DFT results

According to HSE06, Zn migration by the interstitial mechanism in CaF2 [Fm-3m] (fluorite-type, charge 0) has an energy barrier for three-dimensional migration of 1.13 eV.
At the r2SCAN+rVV10 on a learned potential's paths level, S migration by the vacancy mechanism in BiSbS3 [Pnma] (charge: -2, path: the easiest) shows an Em of 0.55 eV.
At the HSE06 level, Cu_i diffusion in SiC (silicon carbide) [F-43m] (3C, q=+1) shows an energy barrier for three-dimensional migration of 1.69 eV.
According to RPA+ on r2SCAN's orbitals, Va_Ga-mediated In_Ga diffusion in GaN (gallium nitride) (wurtzite, q=-3) (remark: this method missed its lab check) has a diffusion barrier in the (0 0 1) plane of 2.14 eV.
At the RPA+ on r2SCAN's orbitals level, H migration by the interstitial mechanism in HfZrO4 (ordered ferroelectric, charge +1) (remark: this method missed its lab check) shows a diffusion barrier in the (0 1 0) plane of 0.88 eV.
According to RPA+ on r2SCAN's orbitals, Ge_i diffusion in InGaAs2 (ordered zinc-blende, q=+2) has a diffusion barrier in the (0 0 1) plane of 0.98 eV.
According to HSE06, N_i diffusion in GaAs (gallium arsenide) [F-43m] (zinc-blende, q=0, unpaired electrons: 1) has an energy barrier for three-dimensional migration of 1.27 eV.
At the HSE06 level, Va_Hf-mediated Y_Hf diffusion in HfO2 (hafnium oxide) [Pca21] (polar orthorhombic, q=-5) (remark: The r2SCAN search in the smaller supercell gave a path whose top lies 0.7 eV above this path's highest saddle in that same cell; The guest and the vacancy have formal charges of one sign, so they may repel, and be kept together only by the definition) shows a migration energy along [0 0 1] of 2.44 eV and a highest saddle-point energy for solute jumps of 2.34 eV.
At the HSE06 level, Hf_i diffusion in Y2O3 (yttrium oxide) [Ia-3] (bixbyite, q=+2) shows an energy barrier for three-dimensional migration of 2.08 eV.
According to r²SCAN, Hf_i diffusion in CdTe (cadmium telluride) [F-43m] (zinc-blende, q=+4) has an energy barrier for three-dimensional migration of 1.72 eV.
According to r²SCAN, Va_Se-mediated N_Se diffusion in WSe2 (tungsten diselenide) [P63/mmc] (bulk 2H, q=-1) has a migration energy in the (0 0 1) plane of 2.75 eV and a highest saddle-point energy for solute jumps of 2.75 eV.
At the CCSD(T) embedded in RPA+ level, S_i diffusion in Si3N4 (silicon nitride) (β-phase, q=0) (remark: this method missed its lab check) shows a migration energy along the [0 0 1] direction of 0.76 eV.
According to RPA+ on HSE06's orbitals, Si migration by the vacancy mechanism in ZnO (wurtzite, on Zn's site, paired with a vacancy of Zn, charge 0) (remark: this method missed its lab check) has a diffusion barrier in the (0 0 1) plane of 2.66 eV.
At the r²SCAN level, F migration by the interstitial mechanism in ZnS [F-43m] (zinc-blende, charge -1) shows an energy barrier for three-dimensional migration of 1.36 eV.
At the r²SCAN level, Au_i diffusion in La2O3 (lanthanum oxide) [P-3m1] (hexagonal, q=-1) (remark: In r2SCAN a form with the displaced host atom further from the guest, or the host further rearranged, lies up to 0.2 eV below the lowest compact form) shows a migration energy in the (0 0 1) plane of 0.88 eV and an upper bound for the barrier height of long-range 3-D migration of 2.00 eV.
According to HSE06, Ti_i diffusion in Ga2O3 (gallium oxide) [C2/m] (β-phase, q=+2) (remark: In r2SCAN a form with the displaced host atom further from the guest, or the host further rearranged, lies up to 0.2 eV below the lowest compact form; In r2SCAN, at the highest saddle, a mostly filled level lies 0.21 eV above the host's conduction edge, so with that method's gap the defect may not hold this charge there; The program warned of excitonic_instability at the lowest form or on the highest hop, so an electronic state may not be the lowest; At the highest saddle the closed shell isn't the lowest electronic state) has a migration energy along [0 0 1] of 1.60 eV.
At the r²SCAN level, Ge_i diffusion in C (carbon) [Fd-3m] (diamond-cubic, q=0, unpaired electrons: 2) (remark: If the spin changes on the way, to 0 unpaired electrons, the barrier in r2SCAN could be as low as 7.22 eV, or lower if opposite spins part; If the spin changes on the way, to 0 unpaired electrons, the barrier in HSE06 could be as low as 7.20 eV, or lower if opposite spins part) shows an energy barrier for three-dimensional migration of 7.82 eV.
According to HSE06, Ta_i diffusion in GaP (gallium phosphide) [F-43m] (zinc-blende, q=0, unpaired electrons: 1) (remark: The search reached its limit of time before it had tried every likely hop, so a lower path is likelier than usual; If the spin changes on the way, to 3 unpaired electrons, the barrier in r2SCAN could be as low as 1.66 eV; If the spin changes on the way, to 3 unpaired electrons, the barrier in HSE06 could be as low as 1.70 eV) has an energy barrier for three-dimensional migration of 1.95 eV.
At the r²SCAN level, H_i diffusion in Si (silicon) [Fd-3m] (diamond-cubic, q=+1) shows an energy barrier for three-dimensional migration of 0.48 eV.
At the r2SCAN on a learned potential's paths level, Ca diffusion via vacancies in Ca5(BO3)3F [Cm] (ion charge: 2, path: the easiest) shows an Em of 0.82 eV.
At the r²SCAN level, Ni migration by the interstitial mechanism in AlAs [F-43m] (zinc-blende, charge 0) shows an energy barrier for three-dimensional migration of 0.56 eV.
At the HSE06 level, O migration by the vacancy mechanism in LaAlO3 (rhombohedral, charge +2) (remark: not checked against measurements) shows an activation energy for one hop over the second-shortest distance (2.70 Å) of 0.64 eV.
According to HSE06 on a learned potential's paths, Cu migration by the vacancy mechanism in Cu2In2Se3S [C2] (charge: 1, path: the easiest) has an Em of 1.10 eV.
At the HSE06 level, Va_O-mediated Cl_O diffusion in MgO (magnesium oxide) (rock-salt, q=+3) (remark: this method missed its lab check) shows a migration barrier in all three dimensions of 2.07 eV.
According to r2SCAN on a learned potential's paths, O migration by the vacancy mechanism in HfTi3O8 [P-1] (charge: -2, path: the easiest) has an Em of 0.81 eV.
At the HSE06 level, Ca_i diffusion in Ge (germanium) (diamond-cubic, q=+2) shows a migration barrier in all three dimensions of 1.46 eV.
At the r²SCAN level, Hf migration by the interstitial mechanism in Al2O3 (corundum, charge +4) (remark: 1 of the search's elastic bands or relaxations gave no result, which could hide a lower path; this method missed its lab check) shows a migration barrier in all three dimensions of 4.30 eV.
At the r²SCAN level, Ti_i diffusion in AlN (aluminum nitride) [P63mc] (wurtzite, q=+2, unpaired electrons: 2) (remark: r2SCAN's barrier changed by +0.32 eV from the smaller supercell to the larger, so it may not be converged in the cell's size; The lowest form's or the saddle's largest moves, in the smaller cell and then in HSE06, add up to over 0.8 Å, so HSE06's value is less sure) shows a migration energy in the (0 0 1) plane of 2.31 eV and an upper bound for the barrier height of long-range 3-D migration of 2.58 eV.
At the r²SCAN level, F_i diffusion in Si2N2O (disilicon dinitride oxide) [Cmc21] (orthorhombic, q=-1) shows a migration energy along [0 0 1] of 0.97 eV and an upper limit of the migration energy within the (1 0 0) plane of 1.99 eV.
According to HSE06, Ni_i diffusion in YOF (yttrium oxyfluoride) [R-3m] (rhombohedral, q=0) has a migration energy in the (0 0 1) plane of 0.82 eV.
At the HSE06 level, Cr_i diffusion in GeO2 (germanium dioxide) [P42/mnm] (rutile, q=+3, unpaired electrons: 3) shows a migration energy along [1 0 0] of 1.74 eV.
According to RPA+ on HSE06's orbitals, B migration by the interstitial mechanism in ZrO2 (tetragonal, charge +3) (remark: With this defect the whole of the smaller supercell can distort from the tetragonal structure, and fall in r2SCAN by 0.2 eV; In earlier runs, with structures that HSE06 relaxed itself, its barrier was 1.13 eV, so r2SCAN's may not suit this or the later methods; this method missed its lab check) has a diffusion barrier in the (0 0 1) plane of 1.24 eV.